Ag₃Al₄(100) surface (space group No. 12), 17.2 Å thick by MACE-MPA-0 (machine-learned potential) -> surface energy 0.83 J/m²
ordered Hf₀.₂₅Zr₀.₅Ti₀.₂₅O₂ (space group No. 82) by DFT-PBEsol -> computed widest gap near the Fermi level 3.326 eV, computed gap between filled and empty levels 3.326 eV
SnPt3SSe7 (space group Pm) by PBE+D3(BJ) -> lattice constant a 6.521 Å, lattice constant b 3.769 Å, lattice constant c 10.21 Å
zinc-blende AlP (space group F-43m), neutral P vacancy, 54-atom cell, P-rich by DFT-PBEsol -> formation energy 4.16 eV
ordered In₀.₅Al₀.₅N(11-20) surface (space group No. 156), 6.6 Å thick by DFT-PBEsol -> electron affinity 4.43 eV
Co₂Ag₂Al₃(010) surface (space group No. 8), 5.7 Å thick by SCAN -> density of states within about 0.2 eV of the Fermi level 0.774 states/eV per atom
ordered CdSe₀.₇₅S₀.₂₅ (space group No. 215) by GLLB-SC -> computed band gap 1.49 eV
HfO₂, (100)-oriented film, t ≈ 10 Å, outermost O atoms replaced with S by DFT-PBE -> electron affinity 4.57 eV
InSc2N3 (space group Immm), (010) surface, 9.1 Å film by DFT (LDA) -> electron affinity 3.32 eV
ordered In₀.₄Ga₀.₄Al₀.₂As(11-20) surface (space group No. 160), 6.3 Å thick by DFT (LDA) -> electron affinity 4.78 eV
InAl₅As₆ (space group No. 8) by DFT-PBEsol -> lattice constant a 15.07 Å, lattice constant b 4.056 Å, lattice constant c 9.676 Å
Al₂GeSiO₇(010) surface (space group No. 8), 7.8 Å thick by r2SCAN+D3(BJ)-ATM -> electron affinity 4.03 eV
Sn₃Ge₆Se₂S₄Te₃ (space group No. 8) by DFT-PBE -> formation energy -0.21 eV per atom
orthorhombic perovskite SrZrO₃(001) surface (space group No. 62), 5.8 Å thick by DFT-PBE -> electron affinity 1.37 eV
ScY₂AlO₆(11-20) surface (space group No. 187), 5.3 Å thick by HSEsol -> electron affinity 1.56 eV
ordered BeBr₁.₅Cl₀.₅ (space group No. 8) by PET-OMAD-S+D3(BJ) (machine-learned potential) -> formation energy -1.29 eV per atom
TaTiGeSi3 (space group C2) by DFT-PBE -> energy of mixing from Ti2GeSi3 and Ta2GeSi3 in the C2 structure -15.13 meV/atom
ordered HfSnSe₃.₅S₀.₅ (space group No. 8) by PBE+D3(BJ) -> density 6.535 g/cm³, mean distance to the nearest neighbour 2.662 Å, lattice constant a 25.34 Å, lattice constant b 3.761 Å, lattice constant c 6.507 Å, β of the conventional cell 104.9 °
TiS₂ (space group No. 164), isolated sheet, 3-layer stack by r2SCAN+rVV10 -> ionization potential 6.08 eV
GaAl₂As₃(010) surface (space group No. 44), 6.1 Å thick by DFT-PBE -> surface energy 0.77 J/m²
MgSnSSe(11-20) surface (space group No. 160), 5.9 Å thick by DFT-PBE -> electron affinity 3.29 eV
TiSeTe (space group No. 156), isolated sheet, 1 layer thick by DFT (LDA) -> density of states within about 0.2 eV of the Fermi level 0.460 states/eV per atom
wurtzite InN (space group P63mc), (10-10) surface, 12.4 Å film by DFT-PBE -> electron affinity 4.91 eV [observed: InN (P63mc): electron affinity 5.8 eV (approximate)]
ZrSi₃O₈ (space group No. 143), neutral vacancy on the Si sublattice (V_Si) (site 3 of 3), 36-atom supercell by PBE+rVV10L -> net spin moment of the cell 2 μB, largest spin moment on one atom 0.491 μB
ordered Si₀.₇₅Ge₀.₂₅O₂ (space group No. 156) by DFT-PBE -> density 2.122 g/cm³, mean distance to the nearest neighbour 1.633 Å, lattice constant a 5.396 Å, lattice constant c 8.842 Å, mean distance from Si to its 4 nearest neighbours 1.629 Å, mean distance from Ge to its 4 nearest neighbours 1.731 Å
Cu₃Sn, (0001)-oriented film, t ≈ 9 Å, outermost Sn atoms replaced with Ga by DFT-PBE (remark: doubtful) -> density of states within about 0.2 eV of the Fermi level 0.457 states/eV per atom
Na₂Bi₂S₃O (space group No. 44) by DFT (r2SCAN) -> density 5.545 g/cm³, mean distance to the nearest neighbour 2.605 Å, lattice constant a 5.472 Å, lattice constant b 5.575 Å, lattice constant c 11.31 Å, mean distance from S to its 6 nearest neighbours 2.816 Å
MnCoB₂ (space group No. 26) by DFT-PBE -> density of states within about 0.4 eV of the Fermi level 0.646 states/eV per atom, spin polarisation near the Fermi level -35.49 %, largest spin moment on one atom 1.676 μB
CoAgAl₂(110) surface (space group No. 123), 8.1 Å thick by DFT-PBEsol -> mean distance to the nearest neighbour 2.490 Å, distance between the film's outermost nuclei 6.205 Å, shortest distance between two atoms 2.330 Å
Co₂Pd (space group No. 139) by MACE-MPA-0 (machine-learned potential) -> volume 12.6 Å³ per atom
delta-WN by LAK -> density of states within about 0.4 eV of the Fermi level 0.508 states/eV per atom
Ta (space group Im-3m) by DFT-PBEsol -> lattice constant a 3.282 Å, density 17.00 g/cm³, mean distance to the nearest neighbour 2.843 Å, mean distance from Ta to its 8 nearest neighbours 2.843 Å [observed: a = 3.303 Å (bcc, bulk), density 16.7 g/cm³]